crystal & symmetry & theory & remark & result \\
\hline
CuGaSiTe4 & I-4 & HSE06 & - & calculated minimum direct band gap 2.00 eV \\
Rb$_4$NaLi$_3$O$_4$ & Cm & QSGW & - & QSGW direct band gap 6.43 eV \\
GaAl$_5$O$_9$ & P-3 & HSE06 & - & calculated minimum direct band gap 7.13 eV \\
VWO$_5$ & P2$_1$2$_1$2$_1$ & r²SCAN+U & the magnetic order is undecided & maximum atomic magnetic moment μ$_{max}$ 0.75 μ_B; magnetisation μ$_{0M}$ 0.10 T; energy advantage of parallel spin alignment over the best alternative arrangement 0.0 meV per magnetic atom \\